DFT results

[r2SCAN] LiMg15Al2Te18 (P-1): average volume per atom = 33.8 Å³ per atom
[r2SCAN] KGd2H2S2 (P63/mmc): average volume per atom = 20.2 Å³ per atom
[PBEsol] Li3TiTaSi2O10 (Cmme): average volume per atom = 10.7 Å³ per atom
[r2SCAN] Cr2W3O12 (Pbcn): average volume per atom = 16.2 Å³ per atom